DFT results

According to DFT-r2SCAN, Mn2TaAl in Fm-3m has a calculated density of 9.10 g/cm3, an energy relative to the most stable decomposition products of 24 meV atom⁻¹, a cohesive energy E<sub>c</sub> of 4.72 eV per atom and a N(E<sub>F</sub>) of 0.55 per eV per atom. At the DFT-r2SCAN level, Pd6AuAl in I41/amd shows an average volume per atom of 15.0 Å^3/atom. At the r²SCANh level, TcIn<sub>7</sub>Ga<sub>24</sub>P<sub>32</sub> in P-43m, #215 shows a calculated E<sub>gap</sub> of 1.53 eV. At the DFT-r2SCAN level, LiSrLaMg<sub>3</sub>N<sub>4</sub> in C2/m, #12 shows an average volume per atom of 14.0 Å^3/atom. According to DFT-r2SCAN, tetragonal yttrium disilicide has a heat of formation of -0.57 eV per atom. According to an optimally tuned hybrid (PBE-based, with a spin-orbit correction), CaMgTeSe in P2<sub>1</sub>/m, #11 has a calculated difference between the minimum direct gap and the fundamental gap with the optimally tuned hybrid functional of 0.03 eV. According to DFT-r2SCAN, Cs2HgRu(CN)6 in Fm-3m has a heat of formation of -0.06 eV per atom. According to DFT-r2SCAN, Mg<sub>2</sub>In<sub>12</sub>Sn<sub>10</sub>PTe<sub>23</sub>(010) in Imm2, #44 has a ΔE<sub>ads</sub> of undissociated H<sub>2</sub>O at the r²SCAN level of -0.36 eV. At the DFT-r2SCAN level, L12 TaIr<sub>3</sub> in Pm-3m, #221 shows an rms Fermi velocity of 7.97 10⁵ m/s, an a-axis plasma frequency of 5.45 eV, a plasma energy along the b direction of 5.45 eV and an intraband plasma frequency for c-axis polarisation of 5.45 eV. At the DD-r²SCANH with spin-orbit coupling level, Tl<sub>2</sub>Mg<sub>12</sub>Cd<sub>4</sub>InAlSe<sub>18</sub> in Pm, #6 shows a calculated E<sub>gap</sub> of 2.58 eV. At the DFT-r2SCAN level, Sr<sub>2</sub>Si<sub>3</sub>O<sub>8</sub> in P2<sub>1</sub>/c, #14 shows a shear modulus μ of 33 GPa and an E of 79 GPa. At the DFT-r2SCAN level, PaIrSn(100) in F-43m, #216 shows a surface energy per unit area of 1.39 J/m2. At the DFT-r2SCAN level, ordered ScAs<sub>0.5</sub>P<sub>0.5</sub>(001) in P4/nmm, #129 shows a vacuum work function of 4.44 eV. According to r²SCAN+rVV10, MgHg2Cd8RhS12 in P1 has a heat of formation of -0.66 eV per atom. According to r²SCAN+rVV10, perovskite BaZrS3 in Pnma has a static relative permittivity ε<sub>r</sub> screening a point charge of 61.7. According to DFT-r2SCAN, Al8UW11O48 in P2 has a calculated density of 5.14 g/cm3 and a cohesive energy E<sub>c</sub> of 6.41 eV per atom. According to DFT-r2SCAN, a neutral vacant Zn site in ZnAl<sub>3</sub>SnAs<sub>5</sub> in C222, #21 (Zn-rich) has a formation energy E<sub>f</sub> of 2.76 eV. At the DFT-r2SCAN level, ScMg<sub>7</sub> in Fm-3m, #225 (no spin) shows an average volume per atom of 23.1 Å^3/atom. According to DFT-PBEsol, TiInB in P-6m2 has a heat of formation of -0.62 eV per atom. According to DFT-r2SCAN, SrPd<sub>3</sub>Be<sub>2</sub> in P6/mmm, #191 has a total magnetic moment per atom of 0.00 μ_B/atom. At the GW (G0W0 from HSE06) level, NaLiIn<sub>2</sub>Te<sub>4</sub> in R-3m, #166 (start: HSE06) shows a calculated E<sub>gap</sub> of 0.71 eV. At the DFT-r2SCAN level, IrZn in P-6m2 (no spin) shows a heat of formation of -0.22 eV per atom. According to DFT-r2SCAN, Pb<sub>4</sub>Ho<sub>3</sub>ScO<sub>14</sub> in R-3m, #166 (remark: 4f levels left out) has a calculated E<sub>gap</sub> of 1.42 eV. According to r²SCAN+rVV10, the (01-12) surface of NdAgCl4 in P3 has a surface energy per unit area of 0.47 J/m2.